First-principles data

crystal; case; theory; remark; estimated outward kinetic energy E_k retained by SiCl2 after ejection by a recoil of 9.059 eV [eV]; estimated outward kinetic energy E_k retained by SiCl2 after ejection by a recoil of 11.38 eV [eV]; estimated outward kinetic energy E_k retained by SiCl2 after ejection by a recoil of 14.04 eV [eV]
Cl/Si(100)-(2×1) (two Cl per dimer, one on each atom); recoil ejection of SiCl from the surface, SiCl fragment given one common velocity, bound to the surface by 3 Si-Si bonds with its Si 1.94 Å lower than the top atom of the slab, 50° off the outward normal along a random unobstructed azimuth, 1.18 nm² lateral cell, 0 K; r2SCAN molecular dynamics; not checked against measurements; 0.18; 1.34; 1.88